DFT results

[MACE-MPA-0 (machine-learned potential)] TiSnSi2O8 (P3) (remark: doubtful: the cell and its end members may not have kept one structure): formation energy referenced to the P321 phases of TiSiO4 and SnSiO4 = 6.305 meV atom⁻¹